* aqueous acid attack by H3O⁺ on cluster-modeled ZrO2 (Zr(OH)3-OZr(OH)3) with hydrolytic Zr-O bond rupture, 3 additional explicit water molecules, 1 M etchant, hydrolysis: ωB97M-V/C-PCM//B3LYP-D4 (remark: this method missed its lab check; includes the metal's uptake of water; the metal may hold too few waters; forms with a further bridge, which can be much lower, were left out) Gibbs free energy of association of the separated reactants into the reactant complex at 25 °C -150.8 kJ/mol, Gibbs free energy of activation for Zr–O bond cleavage at 25 °C relative to the separated reactants -91.9 kJ/mol
* CH adsorbed on Al-terminated γ-TiAl(110) precovered with 15.3 Al per nm², slab area 1.37 × 10⁻¹⁴ cm² per cell: rev-vdW-DF2 minimum adsorbate–surface C–Al distance 1.96 Å, C–H bond length in the adsorbate 1.10 Å
* gaseous La(SiH3)3, name: tris(silyl)lanthanum: binary-encounter-Bethe (BEB) theory on G0W0 levels//ωB97X-D3(BJ) (remark: not checked against measurements) total ionization cross section at an incident electron energy of 10 eV 1.32 Å², total ionization cross section at an incident electron energy of 12 eV 3.17 Å², total ionization cross section at an incident electron energy of 15 eV 7.32 Å², total ionization cross section at an incident electron energy of 20 eV 12.9 Å², total ionization cross section at an incident electron energy of 30 eV 19.1 Å², total ionization cross section at an incident electron energy of 50 eV 22.3 Å²
* Al-terminated θ-CuAl2(001) surface with one Al atom at 4.7 Å depth replaced by Ir: rev-vdW-DF2 (remark: this method missed its lab check on pure metals) Ir_Al defect formation energy with chemical potentials from solid Ir and solid Al -0.57 eV
* clean GaN(10-10), surface N atom (bonded to 3 Ga, and to Zr of the adsorbate; 0.1 Å below the adsorbate-free surface's top heavy atom; one of 2 alike) beside intact adsorbed ZrCl4, adsorption density 1.01 nm⁻²: PBEsol ΔSCF on r²SCAN+rVV10 geometries (remark: its lab check passed, but had no case like this) N 1s core ionization energy (relative to the vacuum level of the surface with no adsorbate, calibrated using one experimental peak) 402.06 eV, N 1s CLS relative to the substrate component -0.02 eV
* Sn in hcp Ru at the symmetric tilt grain boundary with boundary plane (11-23) and rotation axis [1-100], preferred segregation site, areal solute density 1/0.83 nm⁻²: DFT (r2SCAN) nearest Ru neighbour distance from the Sn solute 2.71 Å, net Bader charge of the Sn solute 0.60 e, Voronoi volume of the Sn solute 16.4 Å3
* wurtzite AlN in P63mc, Zr on Al's site next to interstitial N, charge -2, Cs symmetry: DFT (r2SCAN) mean bond length d_N–Al from the defect N to its 3 nearest Al atoms (72-atom host supercell, 1×1×1 k-mesh) 1.976 Å, net spin magnetic moment 0 μB
* polar Pca2₁ ZrO2 containing La on 12.5% of cation sites together with compensating O-site vacancies on 3.12% of O sites, film constrained in plane to the (001) net of the polar phase, biaxially strained by 0%, own lowest-energy orientation, alloy modeled by one Zr28La4O62 SQS: HSE06 on r²SCAN+rVV10 geometries (remark: not checked against measurements; the best-oriented polar phase is strongly distorted) calculated energy band gap (counting any defect levels) 5.16 eV
* H loss from adsorbed CH3CH(CH3)OH to give CH3C(CH3)OH* and H* on Mo(110) after preadsorption of 2.3 C5H5 per nm², slab area 1.75 × 10⁻¹⁴ cm² per cell: harmonic transition-state theory on optB88-vdW//rev-vdW-DF2 (remark: the same calculation in rev-vdW-DF2 missed its lab check on clean surfaces' barriers; any barrier to entering the layer is left out; may be too fast, as any rise to the separated fragments isn't counted) base-10 logarithm of the reaction probability per incident gas molecule at 300 °C, if not blocked by the layer -4.7
* N substituting for Si, plus added H, near the SiO2/Si(001) interface in structural model 2, located in Si, interface 1 at a distance of 8.3 Å: hybrid DFT (HSE06) (remark: one site in one model; this method missed its lab check) isotropic part of the 29Si hyperfine tensor at the atom with the largest spin, charge state +1 -96.5 MHz
* amorphous indium-gallium oxide (3:1 In:Ga), O atom (bonded to 2 In and 1 Ga; 3.31 Å from the defect) at an O vacancy with one H 3.2 Å away (charge -1; as H on metal; the missing O was bonded to 4 In; the metals nearest to the vacant site are In at 1.8 Å, In at 1.8 Å, In at 2.4 Å, In at 3.8 Å and In at 3.8 Å): LAK on r²SCAN geometries (remark: such values missed their lab check; a learned potential made the glass; metals trap two of the electrons, and in HSE06 such forms are almost never as stable as charge +1) C_Q(¹⁷O) 5.01 MHz
* amorphous In-Ga oxide (In:Ga = 1:5), Ga atom (bonded to 4 O at 1.82 to 1.91 Å), defect-free, quenched sample 4: LAK on r²SCAN geometries (remark: such values missed their lab check; a learned potential made the glass; the sign means little, as η is near 1) quadrupole interaction constant C_Q of the ⁷¹Ga nucleus 22.9 MHz
* CH3CH2I* → CH3CHI* + H* on Ir(111) already carrying 7.8 × 10¹⁴ Cl adatoms/cm², slab area 1.03 × 10⁻¹⁴ cm² per cell: rev-vdW-DF2 (remark: the barrier may be too high, as the path starts above the reactants' lowest state; the layer rearranges into a higher form than its reference, and a lower one may exist; the search may have missed a lower arrangement of the layer) C–H distance in the transition state, breaking bond 1.48 Å, ν_imag of the transition state (magnitude, slab frozen) 734 cm^-1, Q_ads^TS (Bader, net) 0.42 e, zero-point vibrational energy correction to the forward reaction barrier -0.15 eV
* interstitial H near the interfaces of the ZrO2/SiO2/Si(001) structure, 0.7 Å into the amorphous SiO2 from interface 1, the upper (001) face of Si against SiO2, bonded to 2 Si at charge +1, bonded to 1 Zr at charge -1, Fermi level at the VBM of Si, against H2 molecules: DFT (r2SCAN) (remark: one site in one model; its depth differs with its charge; not checked against measurements) defect formation energy E_f for q = +1 0.72 eV, defect formation energy E_f for q = -1 0.48 eV
* nonpolar orthorhombic Pbcn HfO2 co-doped with 6.25% Y on the cation sublattice and 3.12% H on the anion sublattice, fully relaxed Hf30Y2O62H2 supercell, one special quasi-random structure: r²SCAN+rVV10 (remark: not checked against measurements) calculated energy band gap (counting any defect levels) 5.26 eV
* Cl-Si(100) surface (2×1, 1 Cl on each dimer atom), etch step (*Ge)(*Si)(*SiCl)SiCl + Cl2(g) → (*Si)(*SiCl)SiCl2 + *GeCl (Cl2 breaking the Si-Ge back bond; Ge in place of one of the site's Si neighbours), simulation box with 1.18 nm² in-plane area: HSE06-D3(BJ)//r²SCAN+rVV10 (remark: its k-points omit Γ, so the gap may be too wide) calculated electronic gap of the starting thin slab model, counting surface states 1.95 eV, highest occupied orbital energy of the initial slab on the absolute vacuum scale -6.48 eV, pre-reaction lowest unoccupied energy level of the slab with respect to vacuum -4.53 eV, calculated band gap E_g of the thin slab after reaction (surface states included, any gas-phase product removed) 2.05 eV, slab HOMO energy vs. vacuum after reaction, with any gas-phase product removed -6.58 eV, position of the slab's lowest empty electronic level after the step and loss of any gaseous product (vacuum level set to zero) -4.53 eV
* α-quartz SiO2(0001) with 9.7 F per nm², etch step (*O)SiF3 + CF4(g) → *OCF3 + SiF4(g) (CF4 breaking the last Si-O back bond; once the site has reacted with 1 HF), 1.44 nm² cell: HSE06-D3(BJ)//r²SCAN+rVV10 (remark: one edge is a state of the slab's back) calculated electronic gap of the starting thin slab model, counting surface states 7.74 eV, highest occupied orbital energy of the initial slab on the absolute vacuum scale -10.19 eV, pre-reaction lowest unoccupied energy level of the slab with respect to vacuum -2.46 eV, calculated E_g of the thin slab at the TS, surface states included 4.09 eV, calculated band gap E_g of the thin slab after reaction (surface states included, any gas-phase product removed) 7.68 eV, slab HOMO energy vs. vacuum after reaction, with any gas-phase product removed -10.11 eV
* H interstitial near the amorphous SiO2/monolayer MoS2 interface, 0.4 Å into the monolayer MoS2 from interface 1, bonded to 1 O at charge +1, bonded to 1 S at charge -1, Fermi level at the VBM of monolayer MoS2, against H2 molecules: HSE06+D3(BJ) (remark: one site in one model; not checked against measurements) defect formation energy E_f for q = 0 1.49 eV, defect formation energy E_f for q = -1 3.26 eV
* reaction RhCp(CO)2* → RhCp(CO)* + CO* on Rh(211) precovered with 7.3 CO per nm², slab area 1.78 × 10⁻¹⁴ cm² per cell: harmonic transition-state theory on RPBE//rev-vdW-DF2 (remark: may be too fast, as any rise to the separated fragments isn't counted) log10 of the rate constant of the forward reaction in s⁻¹ at 200 °C 11.7, log10 of the rate constant of the forward reaction in s⁻¹ at 300 °C 11.9, log10 of the rate constant of the forward reaction in s⁻¹ at 400 °C 12.1, base-10 logarithm of the reaction probability per incident gas molecule at 300 °C, if not blocked by the layer -6.1
* TaF5···CH3CH2OH precursor complex on the gas-phase protolysis pathway to Ta(CH3CH2O)F4 + HF, total electron spin 0: ωB97X-D3(BJ) entropy relative to the separated reactants at 298 K and 1 bar -153.1 J/(mol K), Hirshfeld fragment charge (first reactant) -0.29 e
* HfO2:(Si,Ce) in the polar Pca2₁ phase, on 3.12% and 3.12% of cation sites respectively, zero stress, single Hf30SiCeO64 SQS, single domain, axis 1 ∥ long axis, axis 3 ∥ P (fluorite reference): hybrid DFT (HSE06) (remark: not checked against measurements) C44 75 GPa, C55 68 GPa, C66 96 GPa
* a 2-atom Ru cluster on bare monoclinic WO3(001), unreacted with the surface: r²SCAN+rVV10 (remark: this method missed its lab check; an atom lies within the surface; may include a change of the surface itself) energy of the heaped or upright form relative to the flat-lying form 0.74 eV
* Ge (Fd-3m) with Cd on 1.56% of the Ge sites (6.8×10²⁰ cm⁻³), periodic array of neutral dopants, at the undoped r2SCAN lattice, no spin-orbit coupling, conduction band edge taken at L: TASK on r²SCAN geometries (remark: not checked against measurements; the band is ill-defined at some k-points) retained spectral weight (unfolded band, Fermi surface) 58 %, site-projected band weight on Cd (Fermi surface) 9.6 %, site-projected band weight at the Fermi surface (replaced atom, before doping) 1.6 %
* amorphous gallium-zinc oxide (5:1 Ga:Zn), O atom (bonded to 3 Ga; 3.20 Å from the defect) at interstitial H (charge +1; as a hydroxyl; nearest metals Ga at 2.5 Å, Ga at 2.6 Å, Ga at 2.6 Å, Ga at 2.7 Å and Ga at 3.3 Å): LAK on r²SCAN geometries (remark: such values missed their lab check; a learned potential made the glass; includes a lasting rearrangement of the glass) C_Q(¹⁷O) 5.87 MHz